First-principles data

r2SCAN+rVV10 run on O₂ on Ge(100)(2×1) with a single SH and a single H on each dimer, the SH groups aligned on one side of the row, 0.78 intact molecules per nm² (remark: at best metastable, as a reacted form is lower in r2SCAN+rVV10) finished: surface deformation energy = 0.00 eV, molecular deformation energy on adsorption = 0.00 eV, adsorbate-surface interaction energy E_int at the adsorbed geometry = -0.11 eV, non-local dispersion part of the adsorption energy = -0.07 eV, ΔE_ZPE on adsorption = 0.01 eV, highest normal-mode wavenumber of the adsorbate in the harmonic approximation = 1615 cm^-1
r2SCAN+rVV10 run on β-Si₃N₄(0001) functionalized with 6.0 NH₂ and 6.0 NH per square nanometer, reaction B-N-H* + BCl3 → B-N-BCl2* + HCl (next cycle's ligand exchange; following N-H* + BCl3 → N-BCl2* + HCl and then N-BCl2* + NH3 → N-BCl(NH2)* + HCl and then N-BCl(NH2)* + NH3 → N-B(NH2)2* + HCl; the grafted B is bonded to one NH of the surface), simulation cell of area 1.50 nm² finished: final length of the B-N bond formed in the reaction = 1.38 Å